formula & space group & system & functional & volume [Å³ per atom] \\
\hline
Ti$_{4}$V$_{2}$CN & P$\bar{3}$m1 & - & LDA & 12.3 \\
Cd$_{2}$OSe & R$\bar{3}$m & - & PBE & 18.3 \\
ScGaN$_{2}$ & P4/mmm & - & PBEsol & 10.4 \\
LaY$_{2}$ScO$_{6}$ & R3 & uniaxial [11$\bar{2}$0] strain of -1% & MACE-MPA-0 (machine-learned potential) & 14.6 \\